DFT results

DFT (r2SCAN) gives a neutral Nb vacancy in NbAuAl (I4mm) (27-atom cell) a density of states within about 0.4 eV of the Fermi level of 0.420 states/eV per atom. DFT (r2SCAN) predicts that the (11-20) surface of hexagonal Ge1 Ni1 Zr1 (No. 186) (6.1 Å thick film) has a mean distance to the nearest neighbour of 2.449 Å, a distance between the film's outermost nuclei of 4.343 Å and a shortest distance between two atoms of 2.406 Å.